Formula & Theory & Shear modulus (Hill average) [GPa] & Young's modulus (Hill average) [GPa] & Elastic constant C11 [GPa] & Elastic constant C12 [GPa] & Elastic constant C44 [GPa] & experiment \\
\hline
Au & EAM (force field) & 27.53 & 78.29 & 186.5 & 157.5 & 42.21 & shear modulus 27 GPa (fcc), Young's modulus 78 GPa (isotropic), C11 196 GPa (single crystal), C12 157 GPa (single crystal, 298 K, adiabatic), C44 42 GPa (cubic, single crystal, 296.5 K) \\